When silicon replacing iron (next to 8 Fe) in D03 Fe3Ga (4.17% Si-doped) is calculated with GGA-PBEsol, the density of states within about 0.4 eV of the Fermi level is 1.030 states/eV per atom, the spin polarisation near the Fermi level is -24.23 %, the net spin moment of the cell is 42.02 μB and the largest spin moment on one atom is 2.468 μB.
When BaMg2Si2 (100) [I4/mmm] (t_film = 13.8 Å) is calculated with DFT-LDA, the work function is 3.33 eV.
When NbAlC (110) [P4/nmm] (t_film = 8.9 Å) is calculated with r2SCAN meta-GGA, the surface energy is 1.26 J/m².
We ran GGA-PBEsol on zirconium replacing silver in chalcopyrite silver gallium telluride (1 of 8 replaced) and found that its substitution energy is 1.00 eV.
When indium replacing silicon in Zr2Rh3Si [R-3m] (1 of 4 replaced) is calculated with r2SCAN meta-GGA, the density of states within about 0.4 eV of the Fermi level is 0.619 states/eV per atom.
We ran SCAN+rVV10 on hafnium replacing zirconium in ZrTeSe4 [P2/m] (1 of 4 replaced) and found that its onset of strong absorption (10 per μm) is 1.418 eV, its reflectance at 589 nm is 47.11 %, its refractive index at 589 nm is 3.898, its extinction coefficient at 589 nm is 2.343, its refractive index at 193 nm is 1.250 and its extinction coefficient at 193 nm is 1.657.
When RbCrSe2 (11-20) [R-3m] (t_film = 7.6 Å) is calculated with r2SCAN+rVV10, the net moment is 0.75 μB per atom.
We ran rVV10 on antimony replacing molybdenum (next to 4 S and 2 Se) in MoVS3Se [P1] (1 of 4 replaced) and found that its density of states within about 0.4 eV of the Fermi level is 0.590 states/eV per atom.
When Mg3ZnGa2P2N8 [P1] is calculated with GGA-PBEsol, the mean electron mass is 0.31 electron masses.
When a neutral vacant tellurium site (site 7 of 7) in Cd6ZnTe7 [R3m] (relative to the pure elements, supercell of 42 atoms) is calculated with MACE-MPA-0+D3(BJ) (machine-learned potential), the defect formation energy is 2.19 eV.
We ran r2SCAN+rVV10 on germanium replacing arsenic (site 2 of 2) in Nb4AsP3 [Pm] (1 of 4 replaced) and found that its substitution energy is 1.18 eV.
We ran HSE06+D3(BJ) on zinc replacing tantalum (site 2 of 2) in 4Hb-tantalum disulfide [P6_3/mmc] (1 of 12 replaced) and found that its density of states within about 0.4 eV of the Fermi level is 0.367 states/eV per atom.
We ran SevenNet-0 (machine-learned potential) on a neutral N vacancy (site 2 of 4) in Hf4Zr3N7 [C2/m] (42-atom cell, from the pure elements) and found that its defect formation energy is 3.26 eV.
When the (110) surface of Sc2Ag3Ga2 [Cmmm] (12.0 Å film) is calculated with r2SCAN+D3(BJ)-ATM (remark: doubtful: the differences between the cells may be largely numerical noise or rounding), the work function is 3.87 eV.
When gallium replacing indium in LaNi2In [Pmma] (1 of 8 replaced) is calculated with BEEF-vdW, the density of states within about 0.4 eV of the Fermi level is 0.678 states/eV per atom.
We ran HSE06 hybrid DFT on Mo3S3Br [R-3] and found that its density of states within about 0.4 eV of the Fermi level is 0.429 states/eV per atom.
When CuAl2AsSe2 [I-4m2] is calculated with rev-vdW-DF2 (remark: doubtful: it includes the strain energy of another functional's geometry), the energy of formation is -0.58 eV per atom.
We ran r2SCAN meta-GGA on NiAuSn6 [C2/m] and found that its lattice constant a is 13.32 Å, its lattice constant b is 9.306 Å and its lattice constant c is 9.399 Å.
When lithium replacing ruthenium in B20 RuGe [P2_13] (25% Li-doped) is calculated with DFT-LDA, the calculated gap between filled and empty levels is 0.000 eV.
When cadmium replacing zinc in VNi2Zn [P4/mmm] (1 of 8 replaced) is calculated with GGA-PBEsol, the substitution energy is 1.04 eV.
We ran DFT-LDA on the (100) surface of InAl8 [I4/mmm] (8.8 Å film) and found that its density of states within about 0.2 eV of the Fermi level is 0.394 states/eV per atom.
When arsenic replacing silicon in Mn2FeSi [I4/mmm] (1 of 8 replaced) is calculated with PBEsol+DMFT, the largest lasting moment of a d shell in the paramagnet is 2.523 μB and the largest instantaneous moment of a d shell is 2.910 μB.
We ran r2SCAN meta-GGA on a neutral Sb vacancy in Cs5CuSb2 [R-3m] (32-atom cell) and found that its net spin moment of the cell is 1 μB and its largest spin moment on one atom is 0.064 μB.
When sulfur replacing oxygen (site 1 of 4) in MgW2O6 [Pmn2_1] (1 of 24 replaced) is calculated with r2SCAN meta-GGA, the lattice constant a is 7.687 Å, the lattice constant b is 5.345 Å, the lattice constant c is 5.196 Å, the mean distance from the doped site to its 3 nearest neighbours is 2.317 Å and the change in volume per atom is 3.388 %.
We ran HISS on Zn3Ga5 [R-3m] and found that its volume is 17.0 Å³ per atom.
We ran r2SCAN meta-GGA on zinc replacing aluminum in CaAuAl2 [Cmcm] (1 of 16 replaced) and found that its lattice constant a is 4.345 Å, its lattice constant b is 10.41 Å, its lattice constant c is 7.096 Å, its mean distance from the doped site to its 12 nearest neighbours is 3.051 Å and its change in volume per atom is -0.109 %.
We ran r2SCAN meta-GGA on a neutral Co vacancy (next to 8 Co and 4 Cr) in CrCo3 [P4/mmm] (32-atom cell) and found that its density of states within about 0.4 eV of the Fermi level is 0.921 states/eV per atom, its spin polarisation near the Fermi level is -25.52 %, its net spin moment of the cell is 40.28 μB and its largest spin moment on one atom is 1.954 μB.
When neutral interstitial nitrogen in BaGaSbF [P4/nmm] (32-site supercell) is calculated with GGA-PBEsol (remark: doubtful), the density of states within about 0.4 eV of the Fermi level is 0.172 states/eV per atom.
When the (0001) surface of CrRh3 [P63/mmc] (8.4 Å film) is calculated with r2SCAN meta-GGA (remark: doubtful), the surface energy is 2.15 J/m².
When a neutral Cu-on-Ta antisite in TaCuGe2 [P4/nmm] (32-atom cell) is calculated with r2SCAN+SOC, the density of states within about 0.4 eV of the Fermi level is 0.235 states/eV per atom.
When a neutral Al vacancy (3-fold site) in ErAl3C3 [P63/mmc] (42-atom cell, from the pure elements) is calculated with GGA-PBEsol, the defect formation energy is 5.77 eV.
We ran GGA-PBEsol on Mg2Ta2O7 [P-1] and found that its static permittivity is 16.8.